With r2SCAN, we obtain for NbRh3Al2 in P4/mmm an interband contribution to ε2 at 0.5 eV of 22, an interband contribution to ε2 at 0.75 eV of 21, an interband contribution to ε2 at 1 eV of 22, an interband contribution to ε2 at 1.25 eV of 25, an interband contribution to ε2 at 1.5 eV of 25 and an interband contribution to ε2 at 2 eV of 22. Calculations on BaLaRhSr2 in P4/mmm, tetragonal with r2SCAN yield an interband contribution to ε2 at 3 eV of 6.7 and an interband contribution to ε2 at 5 eV of 2.4.